Calculated properties

According to r2SCAN+rVV10, RbAgNpS3 (space group Cmcm, No. 63) has an effective electron mass in the a direction of 3.0 m₀ and a m_e*[001] of 3.0 m₀.
According to r2SCAN+rVV10, C16H15NO (space group P1) has an effective electron mass in the a direction of 1.4 m₀, a conduction-band effective mass at 7° to the b direction of 3.0 m₀ and an electron m* at 2° relative to the a–b plane normal of 16 m₀.
According to r2SCAN+rVV10, Rb3K3HgBr8 (space group R-3m, No. 166) has a m_e* (∥ ab) of 0.75 m₀ and a m_e*[001] of 0.82 m₀.
At the r2SCAN+rVV10 level, Rb2KAuO2 (space group Pnnm, No. 58) shows an electron effective mass along b of 1.1 m₀, an effective electron mass in the a direction of 1.1 m₀ and a m_e*[001] of 1.2 m₀.
At the r2SCAN meta-GGA level, CsLiSeO3·2H2O (space group Cm, No. 8) shows an electron effective mass at 4° from the c axis of 0.71 m₀, an electron effective mass along b of 1.2 m₀ and an effective electron mass at 4° to the a* axis of 2.0 m₀.
At the r2SCAN meta-GGA level, GaRuO4 (space group P2_1/c, No. 14) shows an effective electron mass at 11° to the a* axis of 1.2 m₀, an electron effective mass along b of 4.8 m₀ and an electron effective mass at 11° from the c axis of 5.1 m₀.
According to r2SCAN meta-GGA, tetragonal thulium pyrogermanate has a m_e* (∥ ab) of 0.48 m₀ and a m_e*[001] of 0.38 m₀.
According to r2SCAN meta-GGA, Ca2Al3Si3O13 (space group P2_1/m, No. 11) has an electron effective mass along b of 1.1 m₀ and an electron effective mass at 3° from the a axis of 6.3 m₀.
At the r2SCAN meta-GGA level, CaPr2B10O19 (space group C2, No. 5) shows an electron effective mass along b of 9.1 m₀, an effective mass of electrons at an angle of 10° to [101] of 14 m₀ and an effective mass of electrons at an angle of 21° to [10−1] of 27 m₀.
According to r2SCAN meta-GGA, Sr5(BO3)3Br (space group C222_1, No. 20) has a m_e*[001] of 0.48 m₀, an electron effective mass along b of 0.54 m₀ and an effective electron mass in the a direction of 0.57 m₀.
According to r2SCAN meta-GGA, BaHf(BO3)2 (space group R-3) has a m_e* (∥ ab) of 0.92 m₀ and a m_e*[001] of 2.8 m₀.
At the r2SCAN meta-GGA level, LiTlSrO3 (space group P2_1/m, No. 11) shows an effective electron mass at 12° to the a* axis of 0.34 m₀, an electron effective mass along b of 0.36 m₀ and an electron effective mass at 12° from the c axis of 0.44 m₀.
According to r2SCAN meta-GGA, lithium potassium tungstate (space group Cc, No. 9) has an electron effective mass at 15° from the c axis of 0.87 m₀, an effective electron mass at 15° to the a* axis of 1.2 m₀ and an electron effective mass along b of 2.1 m₀.
According to r2SCAN+rVV10, Zr2TiS6 (space group C2/m) has an electron effective mass along b of 0.44 m₀, an effective electron mass m*_e (∥ [101]) of 1.7 m₀ and an electron effective mass at 21° from the c axis of 2.9 m₀.
According to r2SCAN+rVV10, K2AgPaSe4 (space group P2/m, No. 10) has an electron effective mass along b of 3.7 m₀.
At the r2SCAN meta-GGA level, Sr3Mg2Cu2As4 (space group P-3m1, No. 164) shows a m_e* (∥ ab) of 0.67 m₀ and a m_e*[001] of 0.88 m₀.
According to r2SCAN meta-GGA, Mg2TaN3 (space group C2/m, No. 12) has an effective electron mass at 32° to the a* axis of 0.32 m₀, an electron effective mass along b of 0.33 m₀ and an electron effective mass at 32° from the c axis of 1.3 m₀.
According to r2SCAN+rVV10, Bi2CdS4 (space group C2/m, No. 12) has an electron effective mass along b of 0.18 m₀, an electron effective mass at 2° from the c axis of 0.32 m₀ and an effective electron mass at 2° to the a* axis of 0.85 m₀.
At the r2SCAN meta-GGA level, K2SrNb6Cl18 (space group R-3, No. 148) shows a m_e* (∥ ab) of 24 m₀ and a m_e*[001] of 20 m₀.
At the r2SCAN+rVV10 level, Ba2SnSb2 (space group Cmc2_1, No. 36) shows an effective electron mass in the a direction of 0.14 m₀, a m_e*[001] of 0.63 m₀ and an electron effective mass along b of 1.6 m₀.
At the r2SCAN meta-GGA level, K3Th2NpN6 (space group C2/m, No. 12) shows an electron m* at 5° relative to the a–b plane normal of 38 m₀.
At the r2SCAN meta-GGA level, AgInF6 (space group R-3, No. 148) shows a m_e* (∥ ab) of 11 m₀.
According to r2SCAN+rVV10, β-mercurous molybdate (space group P2_1/c, No. 14) has an effective mass of electrons at an angle of 13° to [10−1] of 0.62 m₀, an electron effective mass along b of 3.0 m₀ and an effective mass of electrons at an angle of 26° to [101] of 6.3 m₀.
At the r2SCAN meta-GGA level, Au7P10I (space group P-62m) shows a m_e* (∥ ab) of 0.25 m₀ and a m_e*[001] of 0.17 m₀.
According to r2SCAN+rVV10, CdIn4As4S (space group R3m, No. 160) has a m_e* (∥ ab) of 0.027 m₀ and a m_e*[001] of 0.049 m₀.
According to r2SCAN meta-GGA, Ag2HgCdF8 (space group F222, No. 22) has an effective electron mass in the a direction of 5.0 m₀, a m_e*[001] of 7.1 m₀ and an electron effective mass along b of 20 m₀.
At the r2SCAN meta-GGA level, BaLa2CdO5 (space group I4/mcm, No. 140) shows a m_e* (∥ ab) of 0.74 m₀ and a m_e*[001] of 2.2 m₀.
At the r2SCAN meta-GGA level, SrAlCmO4 (space group I4mm) shows a m_e* (∥ ab) of 0.88 m₀ and a m_e*[001] of 1.3 m₀.
According to r2SCAN+rVV10, Na(NO3)2(O2) (space group P-1, No. 2) has an effective electron mass m*_e (∥ [1−1−1]) of 5.0 m₀.
According to r2SCAN+rVV10, CsCu2IBrCl (space group P2_1/m, No. 11) has an electron effective mass at 12° from the c axis of 0.34 m₀, an electron effective mass along b of 0.43 m₀ and an effective electron mass at 12° to the a* axis of 0.45 m₀.
At the r2SCAN+rVV10 level, Ba2SnAs2 (space group P2_1/c, No. 14) shows a m_e*[001] of 0.45 m₀, an electron effective mass along b of 0.50 m₀ and a conduction-band effective mass along the bc-plane normal of 5.6 m₀.
According to r2SCAN+rVV10, Tl2BaSnSe4 (space group I-42m, No. 121) has a m_e* (∥ ab) of 0.74 m₀ and a m_e*[001] of 0.67 m₀.